When the reaction W((CH3)3CN)(N(CH3)2)2* → W((CH3)3CN)(N(CH3)2)* + N(CH3)2* on Si-terminated tetragonal WSi2(112) is calculated with harmonic transition-state theory on RPBE//rev-vdW-DF2 (remark: the barrier may be too low, as DFT didn't follow the whole path), the log10 of the forward rate constant in s⁻¹ (200 °C) is 12.7, the log10 of the forward rate constant in s⁻¹ (300 °C) is 12.8, the log10 of the forward rate constant in s⁻¹ (400 °C) is 12.8 and the log10 of the backward rate constant in s⁻¹ (300 °C, per site at unit coverages) is 1.2.